formula  system  theory  isotropic ¹¹B hyperfine coupling constant [MHz]  dipolar hyperfine coupling T of ¹¹B (A∥ = a_iso + 2T) [MHz]  e²qQ/h for ¹¹B [MHz]  spin density integrated over the atom's Voronoi cell [electrons]
c-boron nitride  substitutional Ni impurity at the B site (NiB), charge -1, spin 1, about Cs symmetry, nucleus: B with 4 N at 1.51 to 1.59 Å, 2.58 Å from the atom with the most spin, mean of 2 alike  DD-PBE0 on HSE06 geometries  -1.30  1.18  -0.58  0.004